Simulation summary

Ba2Cu2AsSbF2 (space group P4mm, #99), (001) plane strained biaxially by -1.2%
functional: r²SCAN
density of states within about 0.2 eV of the Fermi level: 0.356 states/eV per atom
mean in-plane stress, positive in tension: -0.943 GPa